When MnCo₃ intermetallic (space group P6̄m2) is calculated with SevenNet-0 (machine-learned potential), the volume per atom is 10.4 Å³ per atom.

We ran DFT (LDA) on MgCdZn₂O₄ (magnesium cadmium zinc oxide) (space group Amm2) (-1.6% uniaxial strain along [010]) and found that its calculated E_g (direct) is 0.682 eV.